| Compound | Space group | Method | Effective mass of electrons [m_0] |
|---|---|---|---|
| C2H12Ga2N2 | P2_1/c, monoclinic | rVV10 | 1.00 |